## W-Rh-Cu-Ni compound W2Rh4CuNi (space group P4/nmm), 2/2 SL
r2SCAN results
formation energy: -0.17 eV/atom

## Nb-Cu-Ni compound NbCuNi (space group Imma), 1/1 SL
PBEsol results
formation energy: -0.05 eV/atom

## TiMoS2TeSe (space group P3m1), 2/2 SL
HSE06 results
remark: doubtful: it includes the strain energy of another functional's geometry
formation energy: -0.89 eV/atom

## niobium molybdenum boride (NbMoB4) (space group P6/mmm), 1/1 SL
PET-OMAD-S (machine-learned potential) results
formation energy: -0.55 eV/atom

## tantalum ditelluride (TaTe2) (space group P-6m2)
rev-vdW-DF2 results
remark: doubtful: it includes the strain energy of another functional's geometry
formation energy: -0.28 eV/atom

## SnSiO4 (space group I-4m2)
LDA results
remark: doubtful: it includes the strain energy of another functional's geometry
formation energy: -2.33 eV/atom

## Cd-Ag compound Cd4Ag (space group I4/m)
rSCAN results
remark: doubtful: it includes the strain energy of another functional's geometry
formation energy: 0.00 eV/atom

## In-Ir compound InIr5 (space group P-3m1)
MS-PBEl results
remark: doubtful: it includes the strain energy of another functional's geometry
formation energy: 0.19 eV/atom

## calcium lead telluride (CaPb2Te3) (space group Immm)
PBEsol results
formation energy: -0.79 eV/atom

## HfZrFe7 (space group C2/m), 2 + 2 superlattice
r2SCAN results
remark: doubtful: it includes the strain energy of another functional's geometry
formation energy: -0.11 eV/atom

## Sc3BiSeS (space group Pmmn), 2/2 SL
SevenNet-l3i5 (machine-learned potential) results
formation energy: -1.35 eV/atom

## Zr-Fe-W compound Zr2Fe3W (space group R-3m)
r²SCAN+rVV10 results
formation energy: -0.07 eV/atom

## Ir-Cd compound IrCd4 (space group Ccce)
WC results
remark: doubtful: it includes the strain energy of another functional's geometry
formation energy: 0.22 eV/atom

## YPdAsP (space group P4/nmm)
MACE-MPA-0 (machine-learned potential) results
formation energy: -0.98 eV/atom

## zirconium ruthenium germanide (ZrRu2Ge2) (space group I4/mmm)
r2SCAN results
formation energy: -0.49 eV/atom

## Cr-Fe-Ir compound CrFeIr2 (space group Pmm2), 1/1 SL
optB88-vdW results
remark: doubtful: it includes the strain energy of another functional's geometry
formation energy: -0.17 eV/atom

## CoTeS (space group Pmn2_1)
BEEF-vdW results
formation energy: -0.20 eV/atom

## TaTiIr2Rh2Zn2 (space group P-4m2), 1/1 SL
AM05 results
remark: doubtful: it includes the strain energy of another functional's geometry
formation energy: -0.63 eV/atom

## In3Ga3P4As2 (space group C222), 1/1 SL
MACE-MPA-0 (machine-learned potential) results
formation energy: -0.30 eV/atom

## CdSc2O (space group R-3m)
SevenNet-l3i5 (machine-learned potential) results
remark: doubtful: it relaxed to a cell whose proportions differ from the given one's by over 8%
formation energy: -1.42 eV/atom

## Co-Ni-Pt-Al compound Co2Ni3Pt3Al4 (space group Pm), 1/1 SL
r2SCAN results
remark: doubtful: it includes the strain energy of another functional's geometry
formation energy: -0.48 eV/atom

## La2Y2PTeSe2 (space group P2/m), 2/2 SL
r2SCAN results
formation energy: -1.98 eV/atom

## Rh5Sn (space group Cmmm)
PET-OMat-S (machine-learned potential) results
formation energy: -0.15 eV/atom

## niobium tungsten boride (NbWB4) (space group R-3m), 2/2 SL
PBEsol results
formation energy: -0.54 eV/atom

## MoWBC2 (space group Pmm2), 2/2 SL
PBEsol results
formation energy: 0.28 eV/atom

## PdPtIn3Ga (space group Pma2), 2 + 2 superlattice
PBEsol results
formation energy: -0.42 eV/atom

## NiAs-type scandium monotelluride
HSE06 results
remark: doubtful: it includes the strain energy of another functional's geometry
formation energy: -1.32 eV/atom

## Zn2TeSe (space group I-42d)
PBEsol results
formation energy: -0.52 eV/atom

## Ti2CoRhCu2 (space group Amm2), 1 + 1 superlattice
vdW-DF2 results
remark: doubtful: it includes the strain energy of another functional's geometry
formation energy: -0.31 eV/atom

## Mg3ZnSe2S2 (space group Cmm2), 1/1 SL
PBEsol+D3 results
formation energy: -1.19 eV/atom

## silver aluminum indium selenide (Ag2AlInSe4) (space group P2_1), 2/2 SL
PET-OMat-S (machine-learned potential) results
formation energy: -0.45 eV/atom

## BaSrCaMgCd2Sb2As2 (space group Cm), 2/2 SL
MACE-MPA-0 (machine-learned potential) results
formation energy: -0.77 eV/atom